DFT results

Sc replacing Si next to P replacing Si in 4H-CSi (4H polytype, 0 charge state, C1 symmetry) was studied in RPBE at r2SCAN's lattice, where its mean P–C distance (defect P to 2 C neighbours) equals 1.781 Å.